Calculated properties

clean amorphous InGaZnO4 surface, surface Zn atom (bonded to 3 O, and to N of the adsorbate; 1.5 Å below the adsorbate-free surface's top heavy atom) beside intact adsorbed Ti(NMe2)4, at a coverage of 0.86/nm² by r²SCAN ΔSCF on r²SCAN+rVV10 geometries (remark: its lab check passed, but had no case like this; one small patch, and a learned potential made the glass; at best metastable, as a reacted form is lower) -> Zn 2p3/2 relative binding energy (substrate line set to zero) -0.10 eV, initial-state component of the Zn 2p3/2 binding energy shift with respect to the substrate line 0.05 eV, Zn 2p3/2 final-state shift vs. the substrate line -0.15 eV